compound & symmetry & functional & theoretical lowest direct bandgap [eV] \\
\hline
VRbCl6 & C2/m & WC & 0.787 \\